First-principles data

Formula, Symmetry, System, Method, Remark, Result
BN, F-43m, point defect Pt(B), r2SCAN with HSE06 band edges, a charge may not be stable, most positive stable charge state 3 e; lowest stable charge state -3 e
hydroxylated m-HfO2(-111) with terminal and bridging OH coverages of 2.3 and 2.3 nm⁻², -, "surface Hf atom (bonded to 6 O, and to N of the adsorbate; 1.8 Å below the adsorbate-free surface's top heavy atom; one of 2 alike) beside the adsorbed product of the step O-Zr(NMe2)3* + H2O → O-Zr(NMe2)2(OH)* + HNMe2 (earlier: Zr(NMe2)4 binds at O-H and loses NMe2 as HNMe2), coverage 0.76 per nm²", PBEsol ΔSCF on r2SCAN+rVV10 geometries, "its lab check passed, but had no case like this; the product may have lower forms; less sure for a transition metal in a compound", ΔBE(Hf 4f7/2) vs. the substrate peak -0.01 eV
monoclinic ZrO2, P21/c, "point defect Sb(Zr), charge +1, no free-carrier scattering, averaged over directions", HSE06 (partly with r2SCAN force constants) + T-matrix and Boltzmann transport, the same calculation in r2SCAN missed its lab check on dopants that give free carriers; the defect's scattering is probably a little low; the host's anharmonic force constants fit less well than usual, number density of defects degrading the 300 K lattice thermal conductivity by 10% 7.8e+19 cm⁻³
amorphous Ga-Zn oxide (Ga:Zn = 1:5), -, "Zn atom (bonded to 4 O at 1.90 to 2.07 Å) (the lower in coupling of 2 such), defect-free, quenched sample 3", r2SCAN with semicore states, such values missed their lab check; a learned potential made the glass, nuclear quadrupole coupling constant C_Q of ⁶⁷Zn 21.9 MHz